Computed values

| Formula | Space group | Case | Theory | Remark | Result |
|---|---|---|---|---|---|
| bare Cu(111) | - | Al atom (bonded to C and 2 Cl, and to 3 Cu of the surface) of intact adsorbed AlMeCl2, coverage 1.14 per nm² | r2SCAN ΔSCF on r2SCAN+rVV10 geometries | not checked against measurements | core-level Al 2p3/2 binding-energy shift (relative to Al bonded to C and 2 Cl in gaseous AlMeCl2, after adding the adsorbate-free surface's work function) -3.38 eV; initial-state part of the Al 2p3/2 shift (relative to Al bonded to C and 2 Cl in gaseous AlMeCl2, after adding the adsorbate-free surface's work function) -0.42 eV; final-state (screening) part of the Al 2p3/2 shift (relative to Al bonded to C and 2 Cl in gaseous AlMeCl2, after adding the adsorbate-free surface's work function) -2.96 eV |
| thermal ALD of RuAl on Al/Ru-terminated RuAl(110) from Ru(EtCp)2, then AlH3(N(CH3)3) | - | doses: 10 Pa for 2 s then 100 Pa for 10 s, with 5 s purges | a mean-field microkinetic model on rev-vdW-DF2 (worse than guessing on published processes) | this model missed its lab check; the model has no sink for the precursor's carbon, so any that stays limits growth; the cycles deposit an excess of the co-reactant's metal, with solid C favoured; the co-reactant alone keeps depositing its own metal | net Al atom uptake per ALD cycle at 300 °C 1.2e+07 atoms/nm²; net Ru atom uptake per ALD cycle at 300 °C 0.00 atoms/nm²; net Al atom uptake per ALD cycle at 400 °C 1.1e+07 atoms/nm²; net Ru atom uptake per ALD cycle at 400 °C 0.00 atoms/nm² |
| SnS-type monolayer of SnSiS2 (Si and S above, Sn and S below) | - | nonpolar reference, at the polar phase's lattice | r2SCAN+rVV10 | not checked against measurements; the gap closes away from the polar form, so it's sensitive to the k-mesh | E_tot w.r.t. the polar form 980.66 meV per 4-atom cell |
| polar orthorhombic (Pca21) HfO2 with La on 6.25% of the cation sites and compensating vacancies on 1.56% of the O sites | - | clamped to the polar phase's (001) plane at +2% biaxial strain, in its own lowest orientation, one quasi-random Hf30La2O63 cell | LDA | not checked against measurements | min(apc, bpc, cpc) 4.942 Å; median of the three pseudocubic lattice parameters 5.103 Å; longest pseudocubic lattice parameter 5.315 Å |
| SiH3N(CH3)2 adsorbed on silicon-terminated PtSi(011) (lattice axes b < a < c) with a precoverage of 17.7 Pt per nm² | - | surface cell area 1.58 nm² | RPBE//rev-vdW-DF2 | the same calculation in rev-vdW-DF2 missed its lab check on clean surfaces; an adsorbed state may be short-lived; it may split as it lands | energy of adsorption (negative = exothermic) -0.12 eV; change in E_ads with respect to the pristine surface (positive = less strongly bound) 0.19 eV |
| amorphous-phase HfF4 | - | reaction Hf(NMe2)2* + F* + HNMe2(g) → Hf(NMe2)3* + HF(g) at a top Hf atom (originally bonded to 6 F), 1.39 nm² surface cell | rev-vdW-DF2//r2SCAN+rVV10 | not checked against measurements; a state may be metastable; one site of one small amorphous model | reaction energy ΔE for taking up the ligand 1.12 eV |
| interstitial hydrogen near the interface between amorphous Al2O3 and the underlying amorphous Si3N4 | - | host a-Si3N4, depth from interface 2: 2.3 Å, bonded neighbors: 1 N at q = +1, 1 Al and 1 Si at q = -1 | r²SCAN | one site in one model; its depth differs with its charge; the same calculation in HSE06 missed its lab check | +1/-1 trap level above the valence band edge of amorphous Si3N4 1.27 eV |
| alpha-Al2O3 | R-3c | As on Al's site, net spin 1 μB at charge +1 and 0 μB at charge 0 | DD-r2SCAN | one charge is never the lowest (negative U) | trap level Et − Ev (+/0) 4.57 eV; trap depth Ec − Et (+/0) 5.58 eV |
| chd adsorbed on Rh(111) precovered with 11.9 H per nm² | - | 1.01 nm² cell, chd: 1,3-cyclohexadiene | optB88-vdW//rev-vdW-DF2 | the same calculation in rev-vdW-DF2 missed its lab check on clean surfaces | energy of adsorption (negative = exothermic) -1.85 eV; change in E_ads with respect to the pristine surface (positive = less strongly bound) 0.45 eV |
| Fe_3 cluster on α-cristobalite SiO2(101) (2.4 OSiMe3/nm², 2.4 OH/nm²) | - | - | r2SCAN+rVV10 | this method missed its lab check; reactions weren't searched for, so a lower one may exist | energy of the surface-bond-breaking configuration relative to the lowest-energy intact configuration -2.41 eV |
| wurtzite ZnO | P63mc | Cu on Zn's site next to Ga on Zn's site, charge +1, spin 1/2, about C1 symmetry, nucleus: Cu with 4 O at 1.91 to 2.20 Å, part of the defect and with the most spin | HSE06 | transition-metal guests' couplings missed their lab check; the orbital term is left out, and may be large | ⁶³Cu anisotropic hyperfine constant b (A∥ = a + 2b) -289 MHz |
| (100) silicon with a 2×1 dimer reconstruction and every dimer atom singly H-terminated | - | etch step I2(g) → I (held as an anion, near the surface but with no covalent bond to it) + I (on a further Si), with the surface's Si-Si parted, and Si-H formed (the first reaction of I2 near the Si-Si back bond of (*Si)SiI3; once the site has reacted with 2 HI), 1.18 nm² surface cell | r2SCAN+rVV10 | - | zero-point vibrational energy (ZPVE) correction to the pre-reaction adsorption energy 0.01 eV; change in zero-point energy from the separated reactants to the product 0.01 eV |